Simulation summary

PBEsol on HSE06 geometries run on corundum (alumina), complex formed by Mg on the Al site and F on the O site, charge +1, spin 1/2, about C1 symmetry, nucleus: O with 3 Al at 1.88 to 2.08 Å and 1 Mg at 2.22 Å, with the most spin (remark: HSE06, which gave the structure, may spread the hole too far) finished: ¹⁷O isotropic hyperfine coupling constant = -22.9 MHz, ¹⁷O dipolar hyperfine coupling T (A∥ = a_iso + 2T) = -68.0 MHz, electric quadrupole interaction constant eQV_zz/h of O-17 = -6.28 MHz, Voronoi atomic spin population ρ = 0.443 electrons
r2SCAN on HSE06 geometries run on HZO (Pc), complex formed by N on the O site and N on the O site, polar orthorhombic phase, Hf and Zr in alternate (001) planes, charge -1, spin 1/2, on the O site with 2 Hf and 1 Zr at a mean 2.11 Å and the O site with 2 Hf and 2 Zr at a mean 2.19 Å, about C1 symmetry, nucleus: O with 2 Zr at 2.02 to 2.22 Å and 1 Hf at 2.11 Å, 2.86 Å from the atom with the most spin (remark: this charge is never the stable one; in a test radical the isotropic part was over 25% off the all-electron value) finished: ¹⁷O isotropic hyperfine coupling constant = -10.1 MHz, ¹⁷O dipolar hyperfine coupling T (A∥ = a_iso + 2T) = -3.94 MHz
DD-PBE0 on HSE06 geometries run on monoclinic HfO2 (P21/c), Sn on Hf's site next to Sn on Hf's site, charge +1, spin 1/2, about C1 symmetry, nucleus: O with 3 Hf at 2.04 to 2.19 Å, 2.65 Å from the atom with the most spin finished: ¹⁷O isotropic hyperfine coupling constant = -14.0 MHz, ¹⁷O dipolar hyperfine coupling T (A∥ = a_iso + 2T) = -15.4 MHz, electric quadrupole interaction constant eQV_zz/h of O-17 = -1.99 MHz, Voronoi atomic spin population ρ = 0.090 electrons
DD-PBE0 on HSE06 geometries run on monoclinic zirconia (P2₁/c), complex formed by Ta on the Zr site and La on the Zr site, charge -1, spin 1/2, about C1 symmetry, nucleus: O with 3 Zr at 2.09 to 2.36 Å, 1 Ta at 2.23 Å and 1 O at 2.39 Å, 2.23 Å from the atom with the most spin finished: ¹⁷O isotropic hyperfine coupling constant = 0.21 MHz, ¹⁷O dipolar hyperfine coupling T (A∥ = a_iso + 2T) = -3.26 MHz, Voronoi atomic spin population ρ = 0.035 electrons
DFT-HSE06 run on wurtzite zinc oxide (P6₃mc), complex formed by Ga on the Zn site and Cu on the Zn site, charge +1, spin 1/2, about C1 symmetry, nucleus: O with 1 Cu at 1.91 Å and 3 Zn at 1.98 to 1.99 Å, 1.91 Å from the atom with the most spin finished: ¹⁷O isotropic hyperfine coupling constant = -39.8 MHz, ¹⁷O dipolar hyperfine coupling T (A∥ = a_iso + 2T) = -16.2 MHz, electric quadrupole interaction constant eQV_zz/h of O-17 = -1.78 MHz, asymmetry parameter of the electric-field-gradient (EFG) tensor = 0.02, Voronoi atomic spin population ρ = 0.091 electrons, Ns↑ − Ns↓ in the atom's PAW sphere = 0.005 electrons
DD-PBE0 on HSE06 geometries run on HfSiO4 (I41/amd), F on O's site next to Ti on Hf's site, charge 0, spin 1/2, about Cs symmetry, nucleus: O with 1 Si at 1.63 Å, 1 Ti at 2.11 Å and 1 Hf at 2.25 Å, 2.11 Å from the atom with the most spin, mean of 2 alike finished: ¹⁷O isotropic hyperfine coupling constant = 4.33 MHz, ¹⁷O dipolar hyperfine coupling T (A∥ = a_iso + 2T) = -0.43 MHz, Voronoi atomic spin population ρ = 0.001 electrons
DFT-HSE06 run on α-quartz SiO2 (P3221), Os on Si's site, charge -1, spin 3/2, about C2 symmetry, nucleus: O with 2 Si at 1.60 to 1.62 Å, 4.36 Å from the atom with the most spin, mean of 2 alike finished: ¹⁷O isotropic hyperfine coupling constant = -0.43 MHz, ¹⁷O dipolar hyperfine coupling T (A∥ = a_iso + 2T) = -0.15 MHz, electric quadrupole interaction constant eQV_zz/h of O-17 = -4.98 MHz, asymmetry parameter of the electric-field-gradient (EFG) tensor = 0.39, Voronoi atomic spin population ρ = 0.002 electrons
DD-PBE0 on HSE06 geometries run on beta-Ga2O3 (C2/m), Cl on O's site next to N on O's site, charge +1, spin 1/2, on the O site with 3 Ga at a mean 1.91 Å and the O site with 3 Ga at a mean 1.87 Å, about C1 symmetry, nucleus: O with 3 Ga at 1.84 to 1.97 Å, 2.67 Å from the atom with the most spin finished: ¹⁷O isotropic hyperfine coupling constant = -22.1 MHz, ¹⁷O dipolar hyperfine coupling T (A∥ = a_iso + 2T) = -9.40 MHz, electric quadrupole interaction constant eQV_zz/h of O-17 = 5.46 MHz, Voronoi atomic spin population ρ = 0.053 electrons
DFT-HSE06 run on 3C-gallium phosphide, complex formed by Si on the Ga site and O on the P site, charge -1, spin 1/2, about C1 symmetry, nucleus: O with 1 Si at 1.60 Å and 1 Ga at 1.94 Å, part of the defect, 2.87 Å from the atom with the most spin (remark: this charge is never the stable one; rough, as it's sensitive to the k-mesh) finished: ¹⁷O isotropic hyperfine coupling constant = -8.11 MHz, ¹⁷O dipolar hyperfine coupling T (A∥ = a_iso + 2T) = -3.05 MHz
PBEsol on HSE06 geometries run on bixbyite indium oxide (Ia3̄), complex formed by Zn on the In site and Ge on the In site, charge +1, spin 1/2, on the In site with 6 O at a mean 2.18 Å and the In site with 6 O at a mean 2.19 Å, about C1 symmetry, nucleus: O with 1 Zn at 2.04 Å and 3 In at 2.24 to 2.27 Å, 2.61 Å from the atom with the most spin (remark: a lower, rearranged state exists) finished: ¹⁷O isotropic hyperfine coupling constant = -24.1 MHz, ¹⁷O dipolar hyperfine coupling T (A∥ = a_iso + 2T) = -33.2 MHz, electric quadrupole interaction constant eQV_zz/h of O-17 = -3.85 MHz, Voronoi atomic spin population ρ = 0.214 electrons
PBEsol on HSE06 geometries run on alpha-quartz GeO2 (P3121), Al on Ge's site, charge 0, spin 1/2, about C1 symmetry, nucleus: O with 1 Al at 1.72 Å and 1 Ge at 1.72 Å, 2.68 Å from the atom with the most spin (remark: HSE06, which gave the structure, may spread the hole too far) finished: ¹⁷O isotropic hyperfine coupling constant = -8.50 MHz, ¹⁷O dipolar hyperfine coupling T (A∥ = a_iso + 2T) = -30.6 MHz, electric quadrupole interaction constant eQV_zz/h of O-17 = -4.54 MHz, Voronoi atomic spin population ρ = 0.202 electrons
DFT-HSE06 run on B1 magnesium oxide, complex formed by Sc on the Mg site and F on the O site, charge +1, spin 1/2, about C2v symmetry, nucleus: O with 6 Mg at 2.08 to 2.15 Å, 3.63 Å from the atom with the most spin, mean of 4 alike finished: ¹⁷O isotropic hyperfine coupling constant = -1.11 MHz, ¹⁷O dipolar hyperfine coupling T (A∥ = a_iso + 2T) = -0.32 MHz, electric quadrupole interaction constant eQV_zz/h of O-17 = 0.40 MHz, asymmetry parameter of the electric-field-gradient (EFG) tensor = 0.66, Voronoi atomic spin population ρ = 0.002 electrons
DFT-HSE06 run on rutile tin dioxide (P4₂/mnm), Bi on the Sn site, charge 0, spin 1/2, about D2h symmetry, nucleus: O with 2 Sn at 2.04 Å and 1 Bi at 2.16 Å, 2.16 Å from the atom with the most spin, mean of 2 alike finished: ¹⁷O isotropic hyperfine coupling constant = -84.8 MHz, ¹⁷O dipolar hyperfine coupling T (A∥ = a_iso + 2T) = -14.9 MHz, electric quadrupole interaction constant eQV_zz/h of O-17 = 6.59 MHz, asymmetry parameter of the electric-field-gradient (EFG) tensor = 0.10, Voronoi atomic spin population ρ = 0.091 electrons, Ns↑ − Ns↓ in the atom's PAW sphere = 0.010 electrons
r2SCAN on HSE06 geometries run on anatase titanium dioxide, vanadium on the Ti site, charge +2, spin 1/2, about C1 symmetry, nucleus: O with 3 Ti at 1.91 to 2.00 Å, 2.72 Å from the atom with the most spin, mean of 2 alike (remark: a lower, rearranged state exists; in a test radical the isotropic part was over 25% off the all-electron value) finished: ¹⁷O isotropic hyperfine coupling constant = -10.8 MHz, ¹⁷O dipolar hyperfine coupling T (A∥ = a_iso + 2T) = -7.80 MHz
DFT-HSE06 run on zircon-type ZrSiO₄, complex formed by a missing O atom and F on the O site, charge 0, spin 1/2, about Cs symmetry, nucleus: O with 1 Si at 1.63 Å and 2 Zr at 2.14 to 2.29 Å, 5.11 Å from the atom with the most spin (remark: this charge is never the stable one) finished: ¹⁷O isotropic hyperfine coupling constant = -9.10 MHz, ¹⁷O dipolar hyperfine coupling T (A∥ = a_iso + 2T) = -1.04 MHz, electric quadrupole interaction constant eQV_zz/h of O-17 = -2.88 MHz, asymmetry parameter of the electric-field-gradient (EFG) tensor = 0.79, Voronoi atomic spin population ρ = 0.007 electrons, Ns↑ − Ns↓ in the atom's PAW sphere = 0.001 electrons